DFT results

1. gaseous AlHF2: ωB97X-D3(BJ) dipole moment 1.37 D
2. an isolated pair of neutral Fe and Sn atoms, lowest electronic state found, positive if the Sn end is positive: scalar-relativistic r²SCAN electric dipole moment at an internuclear distance of 1.3 Å -1.28 D, electric dipole moment at an internuclear distance of 1.4 Å 0.52 D, electric dipole moment at an internuclear distance of 1.5 Å 0.30 D, electric dipole moment at an internuclear distance of 1.6 Å 0.03 D, electric dipole moment at an internuclear distance of 1.8 Å -1.00 D, electric dipole moment at an internuclear distance of 2 Å -1.25 D
3. isolated N⁰–Ge⁰ atom pair, for the lowest state found, signed by the polarity of the germanium end: scalar-relativistic r²SCAN electric dipole moment at an internuclear distance of 1.5 Å 2.50 D
4. gaseous Hf(OB(OSiH3)2)(MeCp)2(CH3): ωB97X-D3(BJ) dipole moment 2.27 D
5. gaseous RuH(SiH3)(chd)(CO)2, chd: 1,3-cyclohexadiene: ωB97X-D3(BJ) dipole moment 2.84 D
6. gaseous SiFCl2Br, name: bromodichlorofluorosilane: ωB97M-V without VV10//ωB97X-D3(BJ) dipole moment 0.62 D, rotationally averaged electronic polarisability in the static limit 10.5 Å^3
7. gaseous Pt(SiH3)2(PF3)3: ωB97X-D3(BJ) dipole moment 0.10 D
8. isolated Na⁰–Hg⁰ atom pair, for the lowest state found, signed by the polarity of the mercury end: scalar-relativistic r²SCAN electric dipole moment at an internuclear distance of 2 Å 0.63 D, electric dipole moment at an internuclear distance of 2.2 Å 0.26 D, electric dipole moment at an internuclear distance of 2.4 Å -0.07 D, electric dipole moment at an internuclear distance of 2.6 Å -0.34 D, electric dipole moment at an internuclear distance of 2.8 Å -0.53 D, electric dipole moment at an internuclear distance of 3 Å -0.68 D
9. gaseous SnHMe2, name: hydridodimethyltin: ωB97M-V without VV10//ωB97X-D3(BJ) dipole moment 0.69 D
10. gaseous Cu4(C3H5O2)4 (C3H5O2 has SMILES CCC(=O)[O-]), from the crystal with space group P-1, 2 formula units per primitive cell, an ordered model of a disordered crystal: rev-vdW-DF2 (remark: the crystal's bond lengths may be wrong, to judge by measurements) dipole moment 0.07 D, average Cu–O bond length 1.857 angstrom, mean bridged Cu-Cu distance 2.632 Å, mean Cu-Cu bond length 2.684 Å
11. gaseous TiCl(OH), name: chloro(hydroxo)titanium: ωB97M-V without VV10//ωB97X-D3(BJ) dipole moment 3.08 D
12. gaseous RuF6: PBE0-D3(BJ) dipole moment 0.00 D, highest occupied molecular orbital eigenvalue, ε$_{HOMO}$ -11.18 eV, computed ΔE$_{HOMO}$-LUMO 2.70 eV, zero point energy 35.0 kJ/mol, entropy at 298 K and standard pressure 367 J/(mol K), strongest IR band position (harmonic) 752 1/cm
13. gaseous SiOI, name: iodooxosilicon: ωB97M-V without VV10//ωB97X-D3(BJ) dipole moment 3.19 D
14. gaseous PbF, name: lead monofluoride: ωB97M-V without VV10//ωB97X-D3(BJ) dipole moment 3.62 D
15. gaseous [MgEt2]2: PBE0-D3(BJ) dipole moment 0.58 D, highest occupied molecular orbital eigenvalue, ε$_{HOMO}$ -6.05 eV, computed ΔE$_{HOMO}$-LUMO 5.22 eV, zero point energy 670.2 kJ/mol, entropy at 298 K and standard pressure 572 J/(mol K), strongest IR band position (harmonic) 556 1/cm
16. an isolated pair of neutral Tc and Pd atoms, lowest electronic state found, positive if the Pd end is positive: scalar-relativistic r²SCAN electric dipole moment at an internuclear distance of 0.7 Å -2.79 D, electric dipole moment at an internuclear distance of 0.8 Å -2.71 D, electric dipole moment at an internuclear distance of 0.9 Å -2.93 D, electric dipole moment at an internuclear distance of 1 Å -3.08 D, electric dipole moment at an internuclear distance of 1.1 Å 0.12 D, electric dipole moment at an internuclear distance of 1.2 Å 0.00 D
17. gaseous SnH(SiH3), name: hydrido(silyl)tin: ωB97M-V without VV10//ωB97X-D3(BJ) dipole moment 0.93 D
18. gaseous PdH2, name: palladium dihydride: ωB97M-V without VV10//ωB97X-D3(BJ) (remark: a species has a lower, rearranged form) dipole moment 1.27 D
19. isolated Mo⁰–Te⁰ atom pair, for the lowest state found, signed by the polarity of the tellurium end: scalar-relativistic r²SCAN electric dipole moment at an internuclear distance of 1.4 Å 1.13 D, electric dipole moment at an internuclear distance of 1.5 Å -0.07 D, electric dipole moment at an internuclear distance of 1.6 Å -0.58 D, electric dipole moment at an internuclear distance of 1.8 Å -1.71 D, electric dipole moment at an internuclear distance of 2 Å -2.41 D, electric dipole moment at an internuclear distance of 2.2 Å -3.10 D
20. gaseous TiF4(CO), name: carbonyltetrafluorotitanium: ωB97M-V without VV10//ωB97X-D3(BJ) dipole moment 1.76 D
21. gaseous InH(NEtMe), name: (ethylmethylamido)hydridoindium: ωB97M-V without VV10//ωB97X-D3(BJ) dipole moment 0.82 D
22. gaseous WO2I2, name: diiododioxotungsten: ωB97M-V without VV10//ωB97X-D3(BJ) dipole moment 2.47 D
23. gaseous AlF: PBE0-D3(BJ) electric dipole moment 1.47 D, orbital energy of the HOMO, ε$_{HOMO}$ -7.19 eV, computed E$_{LUMO}$ − E$_{HOMO}$ 5.79 eV, zero-point vibration energy 4.7 kJ/mol, entropy S°(T) at T = 298 K 215 J/(mol K)
24. gaseous Al(C10H18N3)H2 (C10H18N3 has SMILES CN(C)Cc1ccc(CN(C)C)[n-]1), from the crystal with space group P21/c, 4 formula units per primitive cell: rev-vdW-DF2 dipole moment 0.96 D, average Al–N bond length 2.135 angstrom
25. isolated Ti⁰–Tl⁰ atom pair, for the lowest state found, signed by the polarity of the thallium end: scalar-relativistic r²SCAN electric dipole moment at an internuclear distance of 2.2 Å -2.17 D, electric dipole moment at an internuclear distance of 2.4 Å -2.46 D
26. gaseous Cr(CO)5(py), py: pyridine: PBE0-D3(BJ) dipole moment 7.15 D, highest occupied molecular orbital eigenvalue, ε$_{HOMO}$ -6.24 eV, computed ΔE$_{HOMO}$-LUMO 4.25 eV, zero point energy 353.8 kJ/mol, entropy at 298 K and standard pressure 538 J/(mol K), strongest IR band position (harmonic) 2055 1/cm
27. gaseous RhCp(CO)(PMe3), name: carbonyl(cyclopentadienyl)(trimethylphosphine)rhodium: ωB97M-V without VV10//ωB97X-D3(BJ) dipole moment 3.72 D
28. gaseous SiF3(NiPr2), name: (diisopropylamino)trifluorosilane: ωB97M-V without VV10//ωB97X-D3(BJ) dipole moment 3.24 D
29. gaseous RuCp2, name: bis(cyclopentadienyl)ruthenium: ωB97M-V without VV10//ωB97X-D3(BJ) dipole moment 0.00 D, rotationally averaged electronic polarisability in the static limit 19.5 Å^3
30. gaseous GaH2(NMe2): PBE0-D3(BJ) dipole moment 0.69 D, highest occupied molecular orbital eigenvalue, ε$_{HOMO}$ -6.34 eV, computed ΔE$_{HOMO}$-LUMO 5.43 eV, zero point energy 251.4 kJ/mol, entropy at 298 K and standard pressure 323 J/(mol K), strongest IR band position (harmonic) 2010 1/cm
31. isolated He⁰–Ag⁰ atom pair, for the lowest state found, signed by the polarity of the silver end: scalar-relativistic r²SCAN electric dipole moment at an internuclear distance of 0.7 Å -0.87 D, electric dipole moment at an internuclear distance of 0.8 Å -1.36 D, electric dipole moment at an internuclear distance of 0.9 Å -1.83 D, electric dipole moment at an internuclear distance of 1 Å -2.18 D, electric dipole moment at an internuclear distance of 1.1 Å -2.39 D, electric dipole moment at an internuclear distance of 1.2 Å -2.49 D
32. gaseous ZnMe(NHtBu): PBE0-D3(BJ) dipole moment 0.10 D, highest occupied molecular orbital eigenvalue, ε$_{HOMO}$ -5.96 eV, computed ΔE$_{HOMO}$-LUMO 5.57 eV, zero point energy 453.4 kJ/mol, entropy at 298 K and standard pressure 427 J/(mol K), strongest IR band position (harmonic) 1264 1/cm